gas-phase protolysis WH2Cp2 + HCOOH → WH2(HCOO)Cp + CpH | transition-state theory with Eckart tunneling on ωB97M-V//ωB97X-D3(BJ) (remark: this method missed its lab check on rates) | log10 of the ratio of reaction rate to collision rate at 100 °C in the high-pressure limit -24.6 | log10 of the ratio of reaction rate to collision rate at 200 °C in the high-pressure limit -20.5 | log10 of the ratio of reaction rate to collision rate at 300 °C in the high-pressure limit -17.8 | log10 of the ratio of reaction rate to collision rate at 400 °C in the high-pressure limit -15.9
disordered RuO2 layer on Ru(0001), with 3.8 OH per nm² (a model of ruthenium's native oxide), reaction O-H* + WF6 → O-WF5* + HF, 1.57 nm² cell, gas at 10 Pa | transition-state theory on rev-vdW-DF2//r²SCAN+rVV10 (remark: this method missed its lab check on sticking probabilities; a lower path may exist; its electronic state is in doubt; one patch of a glass that a learned potential made; with estimated vibrations) | log10 of the reaction probability at 250 °C -4.7
vapor-phase reaction of (acetylacetonato)(1,5-cyclooctadiene)rhodium with SiH2Cl2 yielding RhH(SiHCl2)(acac)(cod), acac: acetylacetonate, cod: 1,5-cyclooctadiene | transition-state theory with Eckart tunneling on ωB97M-V//ωB97X-D3(BJ) (remark: this method missed its lab check on rates; may be far slower at low pressure) | log10 of the ratio of reaction rate to collision rate at 100 °C in the high-pressure limit -7.4 | log10 of the ratio of reaction rate to collision rate at 200 °C in the high-pressure limit -7.2 | log10 of the ratio of reaction rate to collision rate at 300 °C in the high-pressure limit -7.1 | log10 of the ratio of reaction rate to collision rate at 400 °C in the high-pressure limit -7.0
the gas-phase reaction MoH2Cp2 + HOSiH2OSiH2OH → MoH(OSiH2OSiH2OH)Cp2 + H2, second reactant: a molecular model of a pair of neighbouring silanols; surface modeled: silica | transition-state theory with Eckart tunneling on ωB97M-V//ωB97X-D3(BJ) (remark: not checked against measurements; a proton relay through the neighboring OH wasn't searched, and can be far lower) | log10 of the ratio of reaction rate to collision rate at 100 °C in the high-pressure limit -27.0 | log10 of the ratio of reaction rate to collision rate at 200 °C in the high-pressure limit -22.7 | log10 of the ratio of reaction rate to collision rate at 300 °C in the high-pressure limit -19.9 | log10 of the ratio of reaction rate to collision rate at 400 °C in the high-pressure limit -17.8